Computed values

* H/Si(001)-(2×1), H-covered everywhere but the reaction site, reaction Cl* + H* → HCl(g) (recombinative desorption) with one atom from each of two neighbouring top atoms that aren't dimerised (GeH-Cl and GeH-H), 2.36 nm² cell: ωB97M-V//r2SCAN+rVV10 (remark: not checked against measurements; the surface rearranged as it relaxed) reaction energy (to the separated products) 0.48 eV, reaction energy (to the adsorbed products, before desorption) 0.33 eV, desorption energy of the gaseous product 0.15 eV
* the gas-phase reaction BiMe2(OtBu) → BiMe2 + OtBu: a collision-limit estimate on CCSD(T)//PBE0-D3(BJ) (remark: not checked against measurements) log10 of an upper bound on the high-pressure rate constant in s⁻¹ (200 °C) -10.2, log10 of an upper bound on the high-pressure rate constant in s⁻¹ (300 °C) -5.1, log10 of an upper bound on the high-pressure rate constant in s⁻¹ (400 °C) -1.5
* epitaxial Mg strained to the in-plane lattice of Ta(100): r2SCAN+rVV10 biaxial misfit strain (positive if stretched) (against fcc (100) at the same volume per atom) 4.0 %
* near-interfacial oxygen vacancy in the SiO$_2$/Si(111) system, 1.0 Å into the amorphous SiO2 from interface 2, at a site bonded to 2 Si: hybrid DFT (HSE06) (remark: one site in one model; one charge is only metastable; not converged with the cell's size; this method missed its lab check) vertical level above valence band of Si (charge +2 to +1) 0.19 eV, relaxation energy after the vertical transition (charge +2 to +1) 0.25 eV, mass-weighted displacement ΔQ between the charge states (+2/+1) 2.4 amu^½ Å
* amorphous SiO$_2$ with an orthorhombic Hf$_{0.5}$Zr$_{0.5}$O$_2$(100) overlayer, Hf atom (bonded to 6 O at 2.05 to 2.28 Å and 1 Si at 2.99 Å; 2.0 Å from the defect's centre; 1.4 Å into the orthorhombic Hf0.5Zr0.5O2 from the interface) at an O vacancy (charge 0; 0.3 Å into the orthorhombic Hf0.5Zr0.5O2 from the interface) in a stack: PBEsol ΔSCF on HSE06 geometries (remark: atoms' shifts narrowly missed their lab check; one small model of the interface; the alloy is an ordered stand-in; the frozen core made Hf's shifts 21% too large in test molecules) core-level Hf 4f binding-energy shift (relative to the same atom without the defect) -0.12 eV, initial-state part of the Hf 4f shift (relative to the same atom without the defect) 0.06 eV, final-state (screening) part of the Hf 4f shift (relative to the same atom without the defect) -0.18 eV
* bare (10-10) face of hexagonal wurtzite ZnO, reaction Zn* + Htfac(g) → Zn(tfac)* + H* (on O) (tfac = trifluoroacetylacetonate) at a top Zn atom (originally bonded to 3 O), 1.34 nm² cell: RPBE//r2SCAN+rVV10 (remark: not checked against measurements) reaction energy of the ligand's uptake -0.97 eV
* rearranged form of bare β-Si3N4(0001), after replacing 1.3 N per nm² by 3 F each, removal of one surface atom as SiF4(g), 1.50 nm² cell: RPBE//r2SCAN+rVV10 (remark: not checked against measurements; a rebuilt layer, which a real surface needn't reach; an upper bound) removal energy (at the easiest site found, with any ligands taken from the surface) 8.39 eV
* amorphous mixed oxide of indium, gallium and zinc in the atomic proportions 3:1:1, Zn atom (neighbours O at 1.91, 1.94 and 2.01 Å; H at 1.70 Å; nearest metal Zn at 2.97 Å; 1.7 Å from the defect) at interstitial H (charge -1; as H on metal; nearest metals Zn at 1.7 Å, In at 1.9 Å, Zn at 2.3 Å, In at 2.7 Å and In at 3.3 Å): HSE06 ΔSCF on r2SCAN geometries (remark: not checked against measurements; a learned potential made the glass; usually not the lowest form at this charge; includes a lasting rearrangement of the glass; without the cell's charged background, about 0.2 eV higher per unit of positive charge) core-level Zn 2p binding-energy shift (relative to its element's mean in the defect-free film) 0.01 eV
* Zr$_2$Au$_2$In [P4/mbm, #127], r2SCAN structure: DFT (r2SCAN) product ρλ of resistivity and mean free path (constant mean free path, along a) 26.7 ×10⁻¹⁶ Ω m², product ρλ of resistivity and mean free path (constant mean free path, along c) 12.0 ×10⁻¹⁶ Ω m², product ρλ of resistivity and mean free path (constant mean free path, from the conductivity's mean over directions) 19.0 ×10⁻¹⁶ Ω m²
* bare W(110), C atom (in C3H9Si; bonded to 3 H and Si) of the adsorbed product of the step SiMe3(NMe2) → SiMe3* + NMe2*, coverage 0.88 per nm²: r2SCAN ΔSCF on r2SCAN+rVV10 geometries (remark: not checked against measurements; the product may have lower forms) core-level C 1s binding-energy shift (relative to C bonded to 3 H and Si in gaseous SiMe3(NMe2), after adding the adsorbate-free surface's work function) -0.92 eV, initial-state part of the C 1s shift (relative to C bonded to 3 H and Si in gaseous SiMe3(NMe2), after adding the adsorbate-free surface's work function) 1.45 eV, final-state (screening) part of the C 1s shift (relative to C bonded to 3 H and Si in gaseous SiMe3(NMe2), after adding the adsorbate-free surface's work function) -2.37 eV
* H interstitial near the interface between HfO$_2$/SiO$_2$ and Si$_{0.75}$Ge$_{0.25}$(001) strained to Si, 0.4 Å into the Si0.75Ge0.25 from interface 4, the lower (001) face of Si0.75Ge0.25 against SiO2, bonded to 2 Si at charge +1, bonded to 1 Si at charge -1: TASK (remark: one site in one model; the same calculation in HSE06 missed its lab check) effective correlation energy U (charge 0) -0.59 eV
* neutral N atom interacting with a neutral Cl atom in vacuum, lowest electronic state found, classical scattering by the repulsive part of the potential, by centre-of-mass energy: scalar-relativistic r2SCAN (remark: not checked against measurements) momentum-transfer cross section (at 100 eV) 2.01 Å², momentum-transfer cross section (at 300 eV) 1.14 Å², momentum-transfer cross section (at 1000 eV) 0.464 Å², momentum-transfer cross section (at 3000 eV) 0.182 Å²
* neutral Li atom interacting with a neutral Y atom in vacuum, lowest electronic state found, relative to the separate atoms: scalar-relativistic r2SCAN (remark: not checked against measurements) interaction energy (0.1 Å apart) 8117.8 eV, interaction energy (0.125 Å apart) 5621.0 eV, interaction energy (0.15 Å apart) 4067.8 eV, interaction energy (0.2 Å apart) 2352.7 eV, interaction energy (0.25 Å apart) 1513.0 eV, interaction energy (0.3 Å apart) 1047.6 eV
* the reaction CH2C(CH2)CH2O* → CH2C(CH2)CHO* + H* on Ru(10-11): r2SCAN+rVV10//rev-vdW-DF2 (remark: not checked against measurements) reaction energy (each species adsorbed separately) -0.63 eV
* SiGe (F-43m) with Bi on 1.56% of the Si sites (3.7×10²⁰ cm⁻³), ordered alloy, periodic array of neutral dopants, at the undoped r2SCAN lattice, no spin-orbit coupling: TASK on r2SCAN geometries (remark: the same calculation in HSE06 missed its lab check) theoretical change in the band gap on doping (between the host-like band edges) -0.045 eV
* H-transfer step from adsorbed CH$_2$CH to the Rh(111) surface, CH$_2$CH* → C$_2$H$_2$* + H*: harmonic transition-state theory on RPBE//rev-vdW-DF2 log10 of the forward rate constant in s⁻¹ (200 °C) 10.8, log10 of the forward rate constant in s⁻¹ (300 °C) 11.1, log10 of the forward rate constant in s⁻¹ (400 °C) 11.4, log10 of the backward rate constant in s⁻¹ (300 °C, per site at unit coverages) 7.4